| Crystal | Case | Functional | Remark | Result |
|---|---|---|---|---|
| O/β-Mo2N(001) (atomic adlayer, Mo/N-terminated substrate) | 1.08 nm² surface supercell | r²SCAN+rVV10//rev-vdW-DF2 | not checked against measurements | average formation energy per adsorbate at a coverage of 0.9 nm⁻², relative to gas-phase O2 -3.39 eV; average formation energy per adsorbate at a coverage of 3.7 nm⁻², relative to gas-phase O2 -3.29 eV; average formation energy per adsorbate at a coverage of 5.6 nm⁻², relative to gas-phase O2 -3.31 eV; average formation energy per adsorbate at a coverage of 7.4 nm⁻², relative to gas-phase O2 -3.20 eV; average formation energy per adsorbate at a coverage of 9.3 nm⁻², relative to gas-phase O2 -3.17 eV; average formation energy per adsorbate at a coverage of 11.1 nm⁻², relative to gas-phase O2 -3.08 eV |
| an adlayer of atomic I on Si-terminated TiSi(210) (axes b < c < a) | 0.97 nm² cell | optB88-vdW//rev-vdW-DF2 | not checked against measurements | average formation energy per adsorbate at a coverage of 1.0 nm⁻², relative to gas-phase I2 -1.60 eV; average formation energy per adsorbate at a coverage of 3.1 nm⁻², relative to gas-phase I2 -1.65 eV; average formation energy per adsorbate at a coverage of 4.1 nm⁻², relative to gas-phase I2 -1.67 eV; average formation energy per adsorbate at a coverage of 5.1 nm⁻², relative to gas-phase I2 -1.58 eV; average formation energy per adsorbate at a coverage of 6.2 nm⁻², relative to gas-phase I2 -1.52 eV; average formation energy per adsorbate at a coverage of 7.2 nm⁻², relative to gas-phase I2 -1.47 eV |
| CH2CHCH2* on Mo(321) | 1.11 nm² surface supercell | optB88-vdW//rev-vdW-DF2 | - | E_form per adsorbate (mean, 0.9 nm⁻², reference states CH4(g), H2(g)) 1.06 eV; E_form per adsorbate (mean, 1.8 nm⁻², reference states CH4(g), H2(g)) 1.06 eV; E_form per adsorbate (mean, 2.7 nm⁻², reference states CH4(g), H2(g)) 1.22 eV; E_form per adsorbate (mean, 3.6 nm⁻², reference states CH4(g), H2(g)) 1.32 eV; E_form per adsorbate (mean, 4.5 nm⁻², reference states CH4(g), H2(g)) 1.74 eV; E_form per adsorbate (mean, 5.4 nm⁻², reference states CH4(g), H2(g)) 2.09 eV |
| HfN(100) slab with Hf/N termination and a CH adsorbate layer | 1.03 nm² surface supercell | rev-vdW-DF2 | not checked against measurements; lies above a mixture of thinner and denser layers in rev-vdW-DF2; the program warned about an electronic state | E_form per adsorbate (mean, 3.9 nm⁻², reference states CH4(g), H2(g)) 2.00 eV |
| CH3C adsorbate layer on the Si termination of C49-TiSi2(021) (axis convention a < c < b) | 1.36 nm² surface supercell | optB88-vdW//rev-vdW-DF2 | not checked against measurements; the surface itself rearranges | E_form per adsorbate (mean, 8.8 nm⁻², reference states CH4(g), H2(g)) 2.25 eV; E_form per adsorbate (mean, 11.1 nm⁻², reference states CH4(g), H2(g)) 2.60 eV |
| OH on Al-terminated theta-CuAl2(001) | 1.46 nm² surface supercell | RPBE//rev-vdW-DF2 | not checked against measurements; the surface itself rearranges; may be far too high, as forms that rebuild the surface were set aside | E_form per adsorbate (mean, 13.7 nm⁻², reference states H2O(g), H2(g)) -1.10 eV; E_form per adsorbate (mean, 15.1 nm⁻², reference states H2O(g), H2(g)) -1.02 eV |
| an adlayer of atomic N on Al/Co-terminated CoAl(110) | 0.91 nm² cell | r²SCAN+rVV10//rev-vdW-DF2 | not checked against measurements; the surface itself rearranges; the energy of spin polarization is rev-vdW-DF2's; the slab's lower magnetic state isn't used | average formation energy per adsorbate at a coverage of 11.0 nm⁻², relative to gas-phase N2 -0.41 eV; average formation energy per adsorbate at a coverage of 13.2 nm⁻², relative to gas-phase N2 -0.29 eV |
| SiH adlayer on the Mo/Si-terminated (110) surface of tetragonal MoSi2 | 1.25 nm² surface supercell | r²SCAN+rVV10//rev-vdW-DF2 | not checked against measurements | E_form per adsorbate (mean, 13.6 nm⁻², reference states SiH4(g), H2(g)) -0.30 eV; E_form per adsorbate (mean, 16.8 nm⁻², reference states SiH4(g), H2(g)) 0.12 eV |